First-principles data

Within PBEsol at r2SCAN's lattice, the Sr–Si complex (SrHf–SiHf) in hafnium oxide in Pca2₁ (charge -2, C1 symmetry) is found to have a mean distance from Si to 4 O neighbours (for the defect's Si) of 1.695 Å.